We ran r²SCAN+rVV10 on a (010) slab of Pb₄SnSe₂Te₃ (space group No. 8) (thickness t = 4.4 Å) and found that its E_vac − E_CBM is 3.44 eV.

When Li at the Zn position in a sheet of ZnMoO₄ (zinc molybdenum oxide) (1 out of 6) is calculated with PBEsol, the substitutional energy is 0.58 eV.

We ran PET-OMAD-S+D3(BJ) (machine-learned potential) on Sb at the Te position in Cu₂CdSiS₂Te₂ (space group No. 5) (1 out of 8) and found that its substitutional energy is 0.81 eV.

We ran PBEsol on a (110) slab of FeNi₅ (space group No. 123) (thickness t = 10.4 Å) and found that its near-Fermi-level density of states (DOS, window half-width ≈ 0.2 eV) is 1.298 states/eV per atom, its near-EF spin polarization is -75.76 % and its largest atomic spin magnetic moment is 3.020 μB.

When In₂CuGa (space group No. 123) is calculated with HISS, the near-Fermi-level density of states (DOS, window half-width ≈ 0.4 eV) is 0.355 states/eV per atom.

We ran PBEsol on As at the Te position (site 1 of 5) in Cd₆STe₅ (space group No. 156) (1 out of 15) (remark: doubtful) and found that its total spin moment per cell is 0.345 μB and its largest atomic spin magnetic moment is 0.053 μB.

We ran PBEsol on Zr₁₀Ga₃Bi₃ (space group No. 189) and found that its elastic constant C33 is 207.5 GPa, its elastic constant C44 is 49.56 GPa and its Poisson's ratio (Voigt–Reuss–Hill average) is 0.296.

When N substituting for O (site 2 of 8) in Ta2NbSbO10 (space group Cm) (10% N) is calculated with PBE0, the calculated largest Eg near the Fermi energy is 2.967 eV, the calculated gap between the highest occupied and lowest unoccupied levels is 2.967 eV, the total spin moment per cell is 1 μB and the largest atomic spin magnetic moment is 0.579 μB.